Computed values

compound; symmetry; system; method; remark; result
bromine azide (N3Br); Cmc2_1, #36; at 4 GPa; SOGGA11-X; -; calculated min. direct gap 4.953 eV
AgAuY; I4mm, #107; -; DFT-HSE06; -; calculated E_gap 0.00 eV
Pd2Ni2Al; I4/mmm; -; SCAN+rVV10; -; enthalpy of formation -0.44 eV atom⁻¹
CaIn4Pt6Sr; P6/mmm, #191; -; DFT-PBEsol; doubtful; electronic density of states near the Fermi level (within about 0.4 eV) 0.280 states/eV per atom